Calculated properties

Compound  Space group  Functional  Interband ε2 (0.5 eV)  Interband ε2 (0.75 eV)  Interband ε2 (1 eV)  Interband ε2 (1.25 eV)  Interband ε2 (1.5 eV)  Interband ε2 (2 eV)
VAgAl2  P4/mmm  r²SCAN  60  44  36  27  24  21